Simulation summary

Sc3SnN in Pm-3m | phonons alone in r²SCAN, at 300 K | mean free path of electrons at 300 K in r2SCAN 4.5 nm
Y2Ga2AlSi in P-6m2 | phonons alone in r²SCAN, at 300 K | mean free path of electrons at 300 K in r2SCAN 9.5 nm
NbZn2Ga in P4/mmm | phonons alone in r²SCAN, at 300 K | mean free path of electrons at 300 K in r2SCAN 25.4 nm
rock-salt SnSb in Fm-3m | phonons alone in r²SCAN, at 300 K | mean free path of electrons at 300 K in r2SCAN 9.9 nm
La3YSb2 in P-4m2 | phonons alone in r²SCAN, at 300 K | mean free path of electrons at 300 K in r2SCAN 2.0 nm
Heusler LiAg2In | phonons alone in r²SCAN, at 300 K | mean free path of electrons at 300 K in r2SCAN 13.1 nm
LiMgPtSn in F-43m | phonons alone in r²SCAN, at 300 K | mean free path of electrons at 300 K in r2SCAN 13.9 nm
Li3Y3PbBi2 in P-6m2 | phonons alone in r²SCAN, at 300 K | mean free path of electrons at 300 K in r2SCAN 8.0 nm
PrPd2Ag7 in P4/mmm | phonons alone in r²SCAN, at 300 K | mean free path of electrons at 300 K in r2SCAN 22.5 nm
LaCuSb2 in P4/nmm | phonons alone in r²SCAN, at 300 K | mean free path of electrons at 300 K in r2SCAN 5.4 nm
SrSnAs in P4/nmm | phonons alone in r²SCAN, at 300 K | mean free path of electrons at 300 K in r2SCAN 4.9 nm
CaCu in Cmcm | phonons alone in r²SCAN, at 300 K | mean free path of electrons at 300 K in r2SCAN 15.4 nm
Li4Pt3AuH4 in P4/mmm | phonons alone in r²SCAN, at 300 K | mean free path of electrons at 300 K in r2SCAN 29.2 nm
CrB-type ZrAl in Cmcm | phonons alone in r²SCAN, at 300 K | mean free path of electrons at 300 K in r2SCAN 4.9 nm
ScPdZn in Cmcm | phonons alone in r²SCAN, at 300 K | mean free path of electrons at 300 K in r2SCAN 8.0 nm
MgPt in P4/mmm | phonons alone in r²SCAN, at 300 K | mean free path of electrons at 300 K in r2SCAN 50.1 nm